According to r2SCAN, monoclinic AlH<sub>6</sub>Na<sub>3</sub> (P2<sub>1</sub>/c, monoclinic) has a reaction energy for H<sub>2</sub> evolution of 0.61 eV per molecule and a first-step weight loss due to H<sub>2</sub> release of 2.96 %.
According to r2SCAN, BaMg2RhH8 (P-3m1) (remark: the crystal is unstable) has a reaction energy for H<sub>2</sub> evolution of -1.13 eV per molecule.